First-principles data

Task: estimate the DFT (PBEsol) result for a neutral In-on-As antisite in In2GaP2As in P3m1 (24-atom cell, from the pure elements) (remark: doubtful).
Answer: E<sub>form</sub> 1.7 eV

Task: estimate the LDA (VWN) result for NbWS<sub>2</sub>Te<sub>2</sub> in P-6m2.
Answer: density of states N(E) averaged over approximately E<sub>F</sub> ± 0.4 eV 0.521 states/eV per atom